Computed values

| compound | symmetry | system | functional | remark | result |
|---|---|---|---|---|---|
| ScTaO4 (scandium tantalate) | No. 119 | -2.25% [001] uniaxial strain, lateral dimensions fixed | PBEsol | without LO-TO splitting | highest zone-center phonon 689 cm-1 |
| CsLaS2 | No. 160 | - | HISS | - | computed band gap 3.88 eV |
| LiSrP | No. 129 | - | SOGGA | - | lowest optical phonon at the zone centre (negative if imaginary) 103.0 cm⁻¹ |
| Cu2Si | No. 189 | - | PBEsol | - | elastic constant C33 246.0 GPa; elastic constant C44 24.36 GPa; Poisson's ratio (Hill average) 0.369; longitudinal speed of sound in a polycrystal 5.492 km/s; transverse speed of sound in a polycrystal 2.502 km/s; elastic Debye temperature 367.5 K |
| rock-salt tin(II) telluride | No. 225 | [110] axis strained uniaxially by +3% | LDA | - | energy relative to the unstrained cell 5.187 meV/atom; uniaxial stress, positive in tension 1.824 GPa |
| Zr2N2O | No. 139 | - | vdW-DF3-opt1 | - | shear modulus (Hill average) 37.47 GPa; Young's modulus (Hill average) 104.0 GPa; elastic constant C11 186.2 GPa; elastic constant C12 131.8 GPa; elastic constant C13 126.7 GPa |
| AgAl3As2Te2 | No. 115 | (100) plane strained biaxially by +0.8% | r²SCAN | - | volume 26.9 Å³/atom |
| CsCl-type CoGa | - | pressure: 3 GPa | SG4 | - | computed band gap 0.00 eV |